21R-SiC, (10-10) biaxial strain, ε = +1.6%
functional: WC
electron effective mass: 0.45 m_0
measured: unstrained SiC (phase not stated): electron mass 0.6 m_e

V10Sn3Si3 (P-62m)
functional: DFT-PBEsol
average volume per atom: 14.7 Å3/atom

orthorhombic ScAlNb2O8 (C222, no. 21), (010) biaxial strain, ε = +1.2%
functional: DFT (LDA)
calculated electronic band gap: 1.85 eV

monoclinic Sc2GaIn3N6 (Cm, no. 8)
functional: DFT-PBEsol
electron effective mass: 0.18 m_0